DFT results

Al2O3/GaN(0001) interface, O vacancy with added H (charge +1; 0.7 Å into the amorphous Al2O3 from the interface at the Ga face (0001) of GaN; nearest its centre are H at 0.0 Å, Ga at 1.6 Å and Al at 2.3 Å) in a stack by PBEsol on HSE06 geometries (remark: atoms' shifts narrowly missed their lab check; one small model of the interface; the glass has partly ordered) => initial-state contribution to the defect-induced Ga 2p binding-energy shift of an atom 3.3 Å from the defect's center 0.30 eV, initial-state contribution to the defect-induced Ga 2p binding-energy shift of an atom 3.4 Å from the defect's center 0.32 eV, initial-state contribution to the defect-induced O 1s binding-energy shift of an atom 3.5 Å from the defect's center 0.26 eV
amorphous Al2O3 on amorphous InGa3Zn2O8, N on O's site with added H (charge +6; 1.6 Å into the amorphous InGa3Zn2O8 from the interface; nearest its centre are O at 1.2 Å, N at 1.7 Å and H at 1.7 Å) in a stack by PBEsol on HSE06 geometries (remark: atoms' shifts narrowly missed their lab check; one small model of the interface; includes a wider rearrangement of the stack; an unsure alignment) => initial-state contribution to the defect-induced Ga 2p binding-energy shift of an atom 3.0 Å from the defect's center 0.75 eV, initial-state contribution to the defect-induced Ga 2p binding-energy shift of an atom 3.3 Å from the defect's center 0.79 eV, initial-state contribution to the defect-induced O 1s binding-energy shift of an atom 3.6 Å from the defect's center 0.78 eV, initial-state contribution to the defect-induced In 3d binding-energy shift of an atom 3.6 Å from the defect's center 0.59 eV, initial-state contribution to the defect-induced Zn 2p binding-energy shift of an atom 3.6 Å from the defect's center 1.13 eV, change in O 1s binding energy on introducing the defect (initial-state model, single atom, lower in value of 2 kinds of site 4.0 Å from the defect centre) 0.51 eV
Al2SiO5 on GaN(0001), interstitial H (charge -1; 4.9 Å into the GaN from the interface at the N face (000-1) of GaN; nearest its centre are H at 0.0 Å, Ga at 1.8 Å and Ga at 1.8 Å) in a stack by PBEsol on HSE06 geometries (remark: atoms' shifts narrowly missed their lab check; one small model of the interface) => defect-induced Ga 2p XPS binding energy shift in the initial-state approximation, averaged over 2 atoms located 2.7 Å from the center of the defect -0.34 eV, defect-induced Ga 2p XPS binding energy shift in the initial-state approximation, averaged over 2 atoms located 3.7 Å from the center of the defect -0.42 eV, initial-state contribution to the defect-induced Ga 2p binding-energy shift of an atom 3.8 Å from the defect's center -0.43 eV, initial-state contribution to the defect-induced N 1s binding-energy shift of an atom 3.8 Å from the defect's center -0.41 eV
pseudomorphic Al0.25Ga0.75As on GaAs(001), Ga on As's site (charge -2; 5.0 Å into the Al0.25Ga0.75As from the interface; nearest its centre are Ga at 0.0 Å, Ga at 2.4 Å and Ga at 2.4 Å) in a stack by PBEsol on HSE06 geometries (remark: atoms' shifts narrowly missed their lab check; one small model of the interface; the alloy is an ordered stand-in) => defect-induced Ga 2p XPS binding energy shift in the initial-state approximation, averaged over 3 atoms located 2.4 Å from the center of the defect -0.99 eV, initial-state contribution to the defect-induced Al 2p binding-energy shift of an atom 2.4 Å from the defect's center -1.09 eV, change in As 3d binding energy on introducing the defect (initial-state model, 6-atom average for the lower-valued of 2 kinds of site 4.0 Å from the defect centre) -0.48 eV, defect-induced As 3d core-level binding energy shift (initial-state approximation, mean of 3 atoms at 4.0 Å from the defect centre, higher-valued of 2 groups there) -0.41 eV, defect-induced As 3d XPS binding energy shift in the initial-state approximation, averaged over 3 atoms located 4.1 Å from the center of the defect -0.49 eV
polar-oriented GaN with SiO2 overlayers, O vacancy (charge +2; 2.7 Å into the amorphous SiO2 from the interface at the N face (000-1) of GaN; nearest its centre are O at 1.7 Å, Si at 1.9 Å and O at 2.4 Å) in a stack by PBEsol on HSE06 geometries (remark: atoms' shifts narrowly missed their lab check; one small model of the interface) => initial-state contribution to the defect-induced Ga 2p binding-energy shift of an atom 3.2 Å from the defect's center 1.03 eV, initial-state contribution to the defect-induced N 1s binding-energy shift of an atom 3.5 Å from the defect's center 0.74 eV, initial-state contribution to the defect-induced Si 2p binding-energy shift of an atom 3.8 Å from the defect's center 1.59 eV, initial-state contribution to the defect-induced O 1s binding-energy shift of an atom 3.9 Å from the defect's center 3.02 eV, initial-state contribution to the defect-induced Si 2p binding-energy shift of an atom 3.9 Å from the defect's center 1.48 eV